DFT results

Calculations on the surface reaction CH₂C(CH₂)NCHCH(a) → CH₂C(CH₂)N(a) + C₂H₂(a) on NiSi(010) terminated by both Ni and Si atoms (cell with b < a < c) with optB88-vdW//rev-vdW-DF2 (remark: the same calculation in rev-vdW-DF2 missed its lab check) yield an Ea from the adsorbed reactant of 0.77 eV.

Calculations on the recoil ejection of HF from the surface of α-cristobalite SiO₂(101) (4.9 F/nm²) with 4.9 HF/nm² added (centre-of-mass kick of 1.106 eV on HF away from the surface along its normal, not covalently bonded, F lying 1.21 Å below the highest atom, 1.63 nm² cell, 0 K, single run) with r2SCAN molecular dynamics (remark: may be off, as the trajectory didn't conserve energy well) yield a local moment μ(HF) (within atomic spheres, t = 16.3 fs) of 0.00 μ_B, a local moment μ(HF) (within atomic spheres, t = 32.8 fs) of 0.00 μ_B, a local moment μ(HF) (within atomic spheres, t = 49.3 fs) of 0.00 μ_B, a local moment μ(HF) (within atomic spheres, t = 68.8 fs) of 0.00 μ_B, a local moment μ(HF) (within atomic spheres, t = 92.8 fs) of 0.00 μ_B and a local moment μ(HF) (within atomic spheres, t = 119.8 fs) of 0.00 μ_B.

With DFT-HSE06, we obtain for a Si vacancy near the interface of Al₂O₃ on the (0001) face of 4H-SiC (5.9 Å into 4H-SiC from interface 1 (Si face, (0001), 4H-SiC/Al₂O₃), site bonded to 4 C) (remark: one site in one model) a total spin magnetization in charge state -4 of 0.00 μ_B and a shortest C···C separation across the vacancy, charge state -4 of 3.37 Å.

Calculations on the Ti_{Al}-Y_{Al} complex in wurtzite AlN (charge 0, spin 1/2, about Cs symmetry, nucleus: N with 2 Al at 1.84 Å, 1 Ti at 2.01 Å and 1 Y at 2.16 Å, 2.01 Å from the atom with the most spin) with DFT-HSE06 yield an isotropic ¹⁴N hfcc of -2.88 MHz, an axial part b of the ¹⁴N hyperfine interaction (A∥ = a_iso + 2b) of 1.76 MHz, a ¹⁴N nuclear quadrupole coupling constant of -1.34 MHz, a η_EFG of 0.29, a N↑ − N↓ in the atom's Voronoi cell of 0.037 electrons and an atomic s spin population ρs (PAW sphere) of -0.001 electrons.

With r2SCAN-D4//ωB97X-D3(BJ), we obtain for the gas-phase methyl/chloride exchange between (CH3C5H4)Pt(CH3)3 and TiCl₄, forming (CH3C5H4)Pt(CH3)2Cl and Ti(CH₃)Cl₃ (remark: not checked against measurements) an enthalpy of reaction at 298 K of 86.9 kJ/mol.

Calculations on V_Si near the interface of a pseudomorphic Si₀.₅Ge₀.₅ epilayer on Si(001) (4.8 Å on the Si side of interface 1, site bonded to 4 Si atoms) with DFT-r2SCAN (remark: one site in one model; the same calculation in HSE06 missed its lab check) yield a U_eff (q = 0) of 0.40 eV and a U_eff (q = -1) of 0.11 eV.

With RPBE, we obtain for diffusion of Ru along the Rh(111)–α-quartz SiO₂(0001) coincidence boundary, SiO₂ being O-terminated (13:4 coincidence cell, rotation angle 13.9°, SiO₂ strained by -1.5% and -1.5%) (remark: the same calculation in r2SCAN missed its lab check; an idealized interface; not relaxed in its magnetic state) an activation energy difference relative to bulk diffusion, along the easiest direction of -1.08 eV and a difference between grain-boundary and bulk activation energies plus segregation energy (lowest-barrier direction) of -1.72 eV.

With DD-PBE0 on HSE06 geometries, we obtain for N on O's site next to Ta on Hf's site in HfZrO4 (Pc) (polar orthorhombic phase, Hf and Zr in alternate (001) planes, charge -1, spin 1/2, on the O site with 2 Hf and 2 Zr at a mean 2.19 Å, about C1 symmetry, nucleus: Ta with 1 N at 2.03 Å and 6 O at 2.06 to 2.35 Å, part of the defect and with the most spin) (remark: transition-metal guests' couplings missed their lab check; much of the isotropic part may be the PAW potential's error; the PAW potential made test molecules' isotropic parts too large; the orbital term is left out, and may be large; the isotropic part lacks core polarization) an isotropic hyperfine coupling constant of ¹⁸¹Ta of -474 MHz.